First-principles data

Calculations on AgCdHgBSe4 [I-4] (+3% uniaxial strain along [100], other dimensions held) with GW (G0W0 from r2SCAN) yield a calculated min. direct gap of 0.642 eV. With SG4, we obtain for Mg2ScIn3 [Cmmm, No. 65] a density of states within about 0.2 eV of the Fermi energy of 0.452 states/eV per atom. Calculations on Co2NiAl5 [R-3m, No. 166] with MACE-MPA-0 (machine-learned potential) yield a Voigt–Reuss–Hill shear modulus of 47.61 GPa, a VRH-averaged elastic modulus E of 126.7 GPa, a C11 of 207.0 GPa, a C12 of 111.2 GPa, a C13 of 74.99 GPa and a C33 of 194.4 GPa. Calculations on C14H10Br4FeS9 [P-1, No. 2] with PET-OMat-S+D3(BJ) (machine-learned potential) yield a lowest zone-center optical phonon frequency (negative if imaginary) of 22.63 cm^-1.